Within DFT-r2SCAN, substitutional Sc on the Ir site in rutile-type iridium oxide (1 of 8 replaced) is found to have a lattice constant a of 4.523 Å, a lattice constant c of 3.162 Å, a mean distance from the doped site to its 6 nearest neighbours of 2.049 Å and a change in volume per atom of 1.564 %.